Task: estimate the HSE06 result for V6B3C in Amm2.
Answer: electronic density of states near the Fermi level (within about 0.2 eV) 0.212 states/eV per atom